methylated amorphous SiO2 (a model of SiOCH), with 2.8 Si-CH3 and 1.4 OH per nm², reaction Co(CO)3(NO) → Co(CO)2(NO)* + CO, 1.45 nm² cell, gas at 10 Pa by transition-state theory on rev-vdW-DF2//r2SCAN+rVV10 (remark: not checked against measurements; one patch of a glass that a learned potential made; the slab may have a lower form) => Arrhenius-form activation energy for release of the gaseous product from the surface at 250 °C 0.29 eV, log10(k_des/s⁻¹) of the gaseous product at 250 °C 11.9
elementary step MoOCl₂* + * → MoCl₂* + O* on Mo(321) by optB88-vdW//rev-vdW-DF2 (remark: the same calculation in rev-vdW-DF2 missed its lab check) => energy barrier for the surface reaction from the adsorbed initial state 0.36 eV
non-crystalline In-Zn oxide of metal composition In:Zn = 1:1, O atom (bonded to 1 In and 3 Zn at 1.93 to 2.17 Å), quenched, defect-free, sample ID 3 by r2SCAN meta-GGA (remark: such values missed their lab check; a learned potential made the glass; the sign means little, as η is near 1) => ¹⁷O C_Q -2.77 MHz, η (EFG) 0.96
the reaction CH3O* → CH3* + O* on Co/Si-terminated CoSi(100) by harmonic transition-state theory on optB88-vdW//rev-vdW-DF2 (remark: the same calculation in rev-vdW-DF2 missed its lab check on barriers) => log10 of the forward rate coefficient in s⁻¹ at 200 °C -1.8, log10 of the forward rate coefficient in s⁻¹ at 300 °C 0.8, log10 of the forward rate coefficient in s⁻¹ at 400 °C 2.7, common logarithm of the rate constant of the back reaction in s⁻¹ per site, at 300 °C and unit coverages -3.2